Computed values

Q: What does HSE06 give for Sr2ThCu2S5 [C2/m]?
A: The formation energy from the elements is -1.72 eV/atom.

Q: What does PBEsol give for silver sodium tin iodide (AgNaSn<sub>2</sub>I<sub>6</sub>) [R3, no. 146]?
A: The calculated E<sub>g</sub>^dir is 1.526 eV.